Computed values

DFT-PBEsol gives a neutral Co-on-Fe antisite (site 1 of 6) in Fe14CoGe (Cmmm) (32-atom cell) a mean outward relaxation of the nearest neighbours around the defect of -0.002 Å and a largest host-atom relaxation distance of 0.004 Å.